Simulation summary

CrFe2Ru (P4mm, tetragonal) by PET-OMat-S (machine-learned potential) (remark: not the ground state) → elastic Debye temperature 425.5 K
RaMgPH (P3m1, trigonal) by PBEsol → elastic Debye temperature 266.0 K
SrWF6 (C2/m, monoclinic) by PET-MAD-S 1.6 (machine-learned potential) (remark: doubtful: it relaxed to a cell whose proportions differ from the given one's by over 8%) → elastic Debye temperature 281.9 K
Ga4Al2AsSb5 (C2) by MACE-MPA-0 (machine-learned potential) → elastic Debye temperature 251.3 K
Sc2MoO6 (I-42m) by WC → elastic Debye temperature 519.2 K
RaBi2O6 (P-31m, trigonal) by r2SCAN → elastic Debye temperature 256.0 K
BiTaO4 (I41/amd) by PBEsol → elastic Debye temperature 277.1 K
AuScO2 (R-3m) by HSE06 → elastic Debye temperature 337.9 K
CaLa2GeO6 (R-3) by PBEsol → elastic Debye temperature 407.7 K
InAl5P5Sb (Cm, monoclinic) by GFN1-xTB (tight binding) → elastic Debye temperature 366.3 K
NaAlTe2 (P-3m1) by PBEsol → elastic Debye temperature 235.3 K
K2UO4 (Cmmm) by revPBE0 → elastic Debye temperature 267.5 K